Simulation summary

r2SCAN+rVV10 predicts that tetragonal AgCd$_{2}$AlTe$_{4}$ (space group I-42m) has a bulk modulus K of 46 GPa.
r2SCAN+rVV10 gives La3InTe5 (space group Cmcm) a V/N of 38.3 Å3/atom.
RPBE predicts that the (001) facet of tetragonal Sc$_{2}$Ni$_{2}$In (space group I4$_{1}$/amd) has an adsorption energy of intact N$_{2}$ (RPBE) of -0.94 eV.
r²SCAN gives cubic CsZr$_{2}$V$_{3}$O$_{12}$ (space group P2$_{1}$3) a net magnetization of 0.00 Bohr magnetons per atom.
PBEsol, at the ground state's structure gives cubic Cs$_{2}$RbLuH$_{6}$ (space group Fm-3m) a predicted Ce³⁺ 5d level position below the host CBM of 0.95 eV.
r2SCAN+rVV10 gives orthorhombic ordered Mg$_{0.5}$Zn$_{0.5}$O (space group Cmmm) a V/N of 12.2 Å3/atom.
r²SCAN gives monoclinic Na$_{2}$Ba$_{2}$(O$_{2}$)$_{3}$ (space group C2/m) a modulus of rigidity (G) of 33 GPa and a tensile modulus of 84 GPa.
In the lab, Tl2WO4 (phase not stated) shows a formation enthalpy of -1159 kJ/mol (298 K). r²SCAN predicts that tetragonal Tl$_{2}$WO$_{4}$ (space group I4/mmm) has a ΔH$_{f}$ of -1.68 eV per atom.
r²SCAN gives the (001) facet of monoclinic GeAs (space group C2/c) a γ$_{surf}$ of 0.03 J m-2.
r²SCAN predicts that wurtz-stannite Cu$_{2}$HgSiSe$_{4}$ has a modulus of rigidity (G) of 26 GPa and a tensile modulus of 68 GPa.
r2SCAN+rVV10 predicts that Sn2GeO6 (space group P21/c) has a crystallographic density D$_{x}$ of 6.84 g cm⁻³, an E$_{compound}$ − E$_{competing}$ phases of 40 meV per atom and an atomisation energy per atom of 4.98 eV per atom.
Experimentally, MgSiO3 (enstatite, Pbca) has a density of 3.19 g/cm³ (initial density before shock). r²SCAN predicts that triclinic MgSiO$_{3}$ (space group P-1) has a crystallographic density D$_{x}$ of 3.07 g cm⁻³, an E$_{compound}$ − E$_{competing}$ phases of 37 meV per atom and an atomisation energy per atom of 6.01 eV per atom.